First-principles data

HSE06 gives K2AlI6O18 (R-3) a calculated energy band gap of 0.0 eV. r²SCAN+U gives terbium orthoferrite (Pnma) a Vzz(Fe) of 1.50 ×10²¹ V/m² and an iron electric field gradient (EFG) asymmetry parameter of 0.60. r²SCAN+rVV10 gives C8H16N4O2 (P21/c) a DOS effective mass md* of the conduction band of 1.2 mₑ, an effective conduction band density of states (300 K) of 3.2e+19 cm⁻³, an energy separation to the next conduction band of 0.54 eV, a hole mass of 6.9 mₑ, a DOS effective mass m*_DOS (holes) of 5.8 mₑ and a NV (300 K) of 3.5e+20 cm⁻³. r2SCAN predicts that magnesium ditantalate (Pmn2_1) has a bulk-to-shear modulus ratio of 1.58, a speed of longitudinal sound waves of 5.94 km s⁻¹, a transverse sound velocity of 3.48 km s⁻¹, an average sound velocity of 3.86 km s⁻¹, a θ_Debye of 505 K and an amorphous limit of the lattice thermal conductivity of 1.4 W/(m K).